Formula; Space group; System; Theory; Remark; Result
c-elemental silicon; -; substitutional Zr atom, neutral, Zr relaxed off the site, 1e20 defects/cm³; HSE06 (partly with r2SCAN force constants) + T-matrix and Boltzmann transport; "the same calculation in r2SCAN missed its lab check; from a small supercell, whose images affect the defect strongly"; "mean phonon relaxation rate due to defect scattering at 1 THz 0.41 ns⁻¹; mean phonon relaxation rate due to defect scattering at 1.5 THz 2.8 ns⁻¹; mean phonon relaxation rate due to defect scattering at 2 THz 20 ns⁻¹; mean phonon relaxation rate due to defect scattering at 3 THz 270 ns⁻¹; mean phonon relaxation rate due to defect scattering at 4 THz 210 ns⁻¹; mean phonon relaxation rate due to defect scattering at 6 THz 150 ns⁻¹"
CFCCHC(CF2)O adsorbed on Al-terminated θ-CuAl2(001); -; -; RPBE//rev-vdW-DF2; the same calculation in rev-vdW-DF2 missed its lab check; E_f (vs. H2O(g), CH4(g), HF(g), H2(g)) 9.32 eV
ligand exchange reaction [Ni(H2O)6]²⁺ + C3H4N2 → [Ni(C3H4N2)(H2O)5]²⁺ + H2O in water; -; ligand, in any protonation state: pyrazole; r2SCAN-D4/SMD//B3LYP-D4 with 12 explicit outer waters; "the same calculation in ωB97M-V/SMD missed its lab check; the method's mean absolute error on like measurements is 1.9 log units"; base-10 logarithm of the binding constant K at 25 °C 5.4
CuAu-type InGaAs2; -; Co-on-Ga substitution, an ordered alloy, in its lowest form at each charge; r2SCAN meta-GGA; not checked against measurements; "relaxation volume (charge state -1, electron reservoir at the VBM) -5.6 Å3; ΔV_rel (q = -1, EF = EC) -20.9 Å3; dE_f/dε_∥ ((001) biaxial strain, tension positive, charge state -1, EF = E_VBM) 49 meV/%; change in formation energy per unit tensile strain under uniaxial stress along [100] of the tetragonal cell, charge state -1, Fermi level at the valence band maximum 24 meV/%"
amorphous In-Ga-Zn oxide (In:Ga:Zn = 10:1:1); -; "In atom (bonded to 5 O; 3.08 Å from the defect) at interstitial H (charge -1; as a hydroxyl; nearest metals Ga at 2.4 Å, In at 2.8 Å, In at 3.0 Å, In at 3.1 Å and In at 3.1 Å)"; LAK on r2SCAN geometries; "such values missed their lab check, which had only other elements; a learned potential made the glass; metals trap two of the electrons, and in HSE06 such forms are almost never as stable as charge +1; includes a lasting rearrangement of the glass"; C_Q (e²qQ/h) of ¹¹⁵In 136 MHz
amorphous In-Ga-Zn oxide (In:Ga:Zn = 2:1:2); -; "In atom (neighbours O at 2.09, 2.17, 2.18, 2.21, 2.34 and 2.54 Å; nearest metal Zn at 3.07 Å; 3.59 Å from the defect) at an O vacancy (charge +2; the missing O was bonded to 2 In and 2 Zn; nearest metals In at 2.4 Å, Zn at 2.7 Å, In at 2.8 Å, Zn at 3.2 Å and In at 3.6 Å)"; HSE06 on r2SCAN geometries; "such values missed their lab check, which had only other elements; a learned potential made the glass; includes a lasting rearrangement of the glass"; "C_Q (e²qQ/h) of ¹¹⁵In 300 MHz; asymmetry ηQ of the quadrupole coupling tensor 0.71"
gas-phase reaction MoO2I2 → MoO2I + I; -; -; rev-vdW-DF2//PBE0-D3(BJ); not checked against measurements; reaction enthalpy ΔrH at T = 298 K 298.9 kJ mol⁻¹
amorphous SiO2 with 4.1 OH per nm²; -; "reaction O-[C4H12NSi]* + Mo(NtBu)2(NMe2)2 → O-Mo(NtBu)2(NMe2)* + [C4H12NSi]NMe2 (Mo(NtBu)2(NMe2)2 = bis(tert-butylimido)bis(dimethylamido)molybdenum) at a full inhibitor layer of bis(dimethylamino)dimethylsilane (bound by SiMe2(NMe2)2 + H* → SiC4H12N* + C2H7N; 2.1 per nm²), less one molecule per cell,, 1.45 nm² cell, gas at 10 Pa"; transition-state theory on ωB97M-V//r2SCAN+rVV10; "not checked against measurements; one patch of a glass that a learned potential made; the reference layer relaxed to a lower form; the slab has a lower form; with estimated vibrations"; "common logarithm of the net per-site reaction rate in s⁻¹ at 150 °C, competition from other reactions ignored -14.9; common logarithm of the net per-site reaction rate in s⁻¹ at 250 °C, competition from other reactions ignored -13.6; common logarithm of the net per-site reaction rate in s⁻¹ at 350 °C, competition from other reactions ignored -12.7"
Ga–O bond-breaking reaction with two HF in aqueous etching of Ga2O3, modeled by the Ga(OH)2(H2O)-OGa(OH)2(H2O) cluster; -; 3 further explicit waters, etchant at 1 mol/L, its parts already together, a path on which the metal first binds the new group; r2SCAN-D4/SMD//B3LYP-D4; "this method missed its lab check; includes the metal's uptake of water; the metal may hold too few waters; forms with a further bridge, which can be much lower, were left out"; Gibbs free energy change from the separated reactants to the product complex at 25 °C -47.9 kJ mol⁻¹
polar o-ZrO2 with 6.25% of the cations replaced by Ba and 3.12% of the O sites left vacant as compensation; -; (001) film at 0% biaxial strain, one quasi-random Zr30Ba2O62 cell; r2SCAN+rVV10; -; "effective coordination number of Ba 6.8; mean bond length around Ba 2.612 angstrom; effective coordination number of Zr 6.5; mean bond length around Zr 2.140 angstrom; effective coordination number of O 3.2; mean bond length around O 2.140 angstrom"
SiHF2 on the Si/Ti-terminated C54 TiSi2(131) surface (a < b < c setting); -; -; optB88-vdW//rev-vdW-DF2; the same calculation in rev-vdW-DF2 missed its lab check; formation energy referenced to gas-phase HF, SiH4 and H2 -4.01 eV
hexagonal close-packed elemental ruthenium; -; substitutional Hf atom; RPBE; the same calculation in PBEsol missed its lab check; "lowest principal elastic dipole moment (positive sign: defect expands the lattice) 11.2 eV; middle principal value of the elastic dipole tensor Pij (positive = expands the crystal) 11.2 eV; highest principal component of the elastic dipole tensor, P_max (positive for expansion of the host) 15.2 eV"
Ir(111) with a terrace O coverage of 1.0 nm⁻²; -; etch step *Ir + *O → IrO(g) (the Ir is an adatom, and takes O from the terrace), 1.02 nm² cell; rev-vdW-DF2//r2SCAN+rVV10; "not checked against measurements; the open-shell product is less sure"; "desorption energy of the product molecule 4.85 eV; negative of the adsorption energy of the gaseous product in its most stable adsorbed form found 5.99 eV"
Cu in place of Ni at the Σ = 7 (321) symmetric tilt grain boundary (tilt axis [-111]) in CsCl-type NiAl; -; one solute atom per 0.92 nm²; RPBE; not checked against measurements; E_seg at the most stable segregation site, relative to a substitutional site in bulk NiAl (negative if bound) -0.28 eV
gaseous MoCl5(NMe3); -; -; PBE0-D3(BJ); -; "μ 5.37 D; HOMO level -7.26 eV; calculated HOMO/LUMO gap, ΔEH-L 2.45 eV; ZPVE 344.8 kJ mol⁻¹; standard molar entropy S°_m(298 K) 522 J/(mol K); harmonic frequency of the mode with the highest IR intensity 395 cm-1"
isolated slab with 8 metal-atom layers built from bulk ferroelectric Pca21 HfO2 in the (110) orientation; -; polar axis c, with 1 NH3 taken up on each face per 36 Å² cell; one-shot HSE06 on r2SCAN+rVV10 orbitals and geometries; "not checked against measurements; sensitive to the arrangement of H; the k-mesh can miss a band edge"; electron affinity from the bulk CBM, averaged over both surfaces 0.81 eV
elementary step WO(OH)* + * → WO2* + H* on tetragonal WSi2(112) with Si termination; -; -; harmonic transition-state theory on r2SCAN+rVV10//rev-vdW-DF2; the same calculation in rev-vdW-DF2 missed its lab check on barriers; "decadic logarithm of the forward rate coefficient in s⁻¹ at 200 °C 2.1; decadic logarithm of the forward rate coefficient in s⁻¹ at 300 °C 3.8; decadic logarithm of the forward rate coefficient in s⁻¹ at 400 °C 5.1"
hydroxylated α-Al2O3 (0001) facet with bridge-bonded OH at a surface concentration of 15.3/nm²; -; "N atom (bonded to H, and to O of the surface; accepting 2 H bonds from O) of intact adsorbed NH, coverage 0.73 per nm²"; r2SCAN ΔSCF on r2SCAN+rVV10 geometries; "not checked against measurements; at best metastable, as a reacted form is lower"; initial-state part of BE(N 1s) − BE(1s of N bonded to 3 H in NH3 gas) -0.84 eV
2H-WS2; P63/mmc; Cu on W's site; DD-RSH-CAM; -; "minimum Cu–S interatomic distance in charge state 0 2.32 angstrom; displacement of Cu from the lattice site in charge state 0 0.34 angstrom; minimum Cu–S interatomic distance in charge state -1 2.34 angstrom; displacement of Cu from the lattice site in charge state -1 0.37 angstrom; minimum Cu–S interatomic distance in charge state -2 2.31 angstrom; displacement of Cu from the lattice site in charge state -2 0.32 angstrom"
pristine AlN(10-10); -; "surface Al atom (bonded to 3 N, and to O of the adsorbate; 0.1 Å below the adsorbate-free surface's top heavy atom) beside intact adsorbed iPrOH, coverage 1.08 per nm²"; r2SCAN on r2SCAN+rVV10 geometries; at best metastable, as a reacted form is lower; "ground-state q_Bader(Al) 2.41 e; final-state partial charge on Al from Bader analysis, including the charge of the core hole 2.74 e"
HfO2 in the polar orthorhombic Pca2_1 structure with La replacing 3.12% and Al replacing 3.12% of the cations, charge-balanced by vacancies on 1.56% of the O sites; -; stress-free, one quasi-random Hf30LaAlO63 cell, single domain, axis 1 the long one and 3 along the polarization as counted from fluorite; r2SCAN meta-GGA; not checked against measurements; "elastic constant C11 363 GPa; elastic constant C22 369 GPa; elastic constant C33 369 GPa; elastic constant C23 116 GPa; elastic constant C13 101 GPa; elastic constant C12 133 GPa"
a-InGaO (In:Ga = 3:1); -; "In atom (bonded to 5 O; 3.79 Å from the defect) at interstitial H (charge -1; as a hydroxyl; nearest metals Ga at 2.5 Å, In at 2.6 Å, In at 2.9 Å, Ga at 3.0 Å and In at 3.1 Å)"; HSE06 on r2SCAN geometries; "such values missed their lab check, which had only other elements; a learned potential made the glass; metals trap two of the electrons, and in HSE06 such forms are almost never as stable as charge +1"; C_Q (e²qQ/h) of ¹¹⁵In 144 MHz
isolated neutral Mg–Mo atom pair; -; lowest electronic state found, relative to the separate atoms; scalar-relativistic LDA; not checked against measurements; "interaction potential at an internuclear distance of 0.2 Å 9393.2 eV; interaction potential at an internuclear distance of 0.25 Å 5782.0 eV; interaction potential at an internuclear distance of 0.3 Å 3762.7 eV; interaction potential at an internuclear distance of 0.35 Å 2581.6 eV; interaction potential at an internuclear distance of 0.4 Å 1851.7 eV; interaction potential at an internuclear distance of 0.45 Å 1362.3 eV"
wurtzite ZnO; P63mc; Li on Zn's site next to interstitial H, charge 0, C3v symmetry, atom: the defect's Li, with 4 O, 1 H and 3 Zn as neighbours; r2SCAN meta-GGA; -; "on-site force constant along the stiffest axis (all other atoms fixed) 7.48 eV/Å²; on-site force constant along the intermediate principal axis (all other atoms fixed) 7.35 eV/Å²; lowest eigenvalue of the single-atom Hessian (all other atoms frozen) 3.70 eV/Å²"
formation of rearranged Pt(O2CH)⁻ and neutral O2CH by DEA to gaseous Pt(O2CH)2; -; -; ωB97M-V//ωB97X-D3(BJ); not checked against measurements; thermochemical threshold at 0 K 2.56 eV
gaseous TaHF3; -; name: trifluorohydridotantalum; ωB97M-V//ωB97X-D3(BJ); not checked against measurements; "IE_v 8.56 eV; adiabatic ionization energy 7.68 eV; EA_vert 0.49 eV; adiabatic electron affinity EA_ad 1.24 eV; anion vertical electron detachment energy (VEDE) 2.07 eV"
rhodium monosilicide; Pnma, #62; oxygen atoms inserted at random interstitial positions, 3.0 per 100 lattice sites, atoms at rest, averaged over directions; r2SCAN + Kubo-Greenwood on PBEsol geometries; "not checked against measurements; may be somewhat high, as the method gives the perfect crystal a resistivity too; the host has few or slow carriers, so it may be off severalfold; many defects may have changed form on relaxing"; "ρ0 169 μΩ-cm; ρ_res/c (c = defect concentration) 56 μΩ cm per % of sites"
a-InGaZnO4 model prepared by cooling at 3 K/ps; -; mean spectrum of 8 random O atoms, defect-free, quenched sample 1, 1 eV broadening, energy scale calibrated to ZnO's measured peak; r2SCAN with half a core hole; "such values missed their lab check; a learned potential made the glass"; "O K-edge absorption onset at a cross section of 0.25 Mb 532.12 eV; centroid energy of the O K-edge absorption spectrum between 528 and 548 eV 538.81 eV; O K-edge absorption peak energy (single peak) 539.2 eV"
the gas-phase dissociative electron attachment e⁻ + GeMeCl2 → GeCl2 + CH3⁻; -; -; ωB97M-V//ωB97X-D3(BJ); not checked against measurements; thermochemical threshold at 0 K 1.16 eV
bare GaAs(110); -; "C atom (bonded to H and 2 C; one of 3 alike) of intact adsorbed pyridine, coverage 0.74 per nm²"; PBEsol ΔSCF on r2SCAN+rVV10 geometries; "not checked against measurements; less sure, as electrons probably drifted into a level that the hole pulls down"; core-level C 1s binding-energy shift (relative to C bonded to H and 2 C in gaseous pyridine, 1.39 and 1.39 Å from its heavy neighbours) -0.45 eV
decomposition of surface-bound CH to surface-bound carbon and hydrogen atoms on nickel/silicon-terminated NiSi(111); -; -; RPBE//rev-vdW-DF2; -; activation barrier relative to the adsorbed reactant 1.78 eV
reaction SiH4* + Br* → SiH3* + HBr* on Si-terminated ZrSi2(021) (axes c < a < b); -; -; rev-vdW-DF2; not checked against measurements; energy change of the surface reaction, each species adsorbed on its own 0.68 eV